DFT results

According to r2SCAN ΔSCF on r2SCAN+rVV10 geometries, a surface Ni atom (bonded to H, 6 Al and 4 Ni, and to Si of the adsorbate; level with the adsorbate-free surface's top heavy atom; one of 2 alike) beside intact adsorbed SiH3(NiPr2) on bare NiAl(110) surface (surface concentration Γ = 1.08 nm⁻²) (remark: its lab check passed, but had no case like this; partly dissociated, with a bond stretched by over 18%) has a Ni 2p3/2 core-level binding energy relative to E_F (calibrated against one experimental peak) of 853.30 eV, a Ni 2p3/2 BE shift from the substrate signal of 0.43 eV, an initial-state Ni 2p3/2 chemical shift referenced to the substrate signal of 0.48 eV and a Ni 2p3/2 core-level shift from the substrate line (final-state part only) of -0.05 eV.
According to RPBE ΔSCF on r2SCAN+rVV10 geometries, a surface Ni atom (bonded to 4 Si, and to Cl of the adsorbate; 0.2 Å above the adsorbate-free surface's top heavy atom) beside intact adsorbed AlCl3 on pristine NiSi(010) in the Pnma setting with b as the smallest lattice parameter (surface concentration Γ = 0.89 nm⁻²) (remark: its lab check passed, but had no case like this; the thin slab distorts; the surface is metastable, as it has a lower form; its calibration, in a metal, may not carry over) has a Ni 2p3/2 core-level binding energy relative to E_F (calibrated against one experimental peak) of 852.85 eV.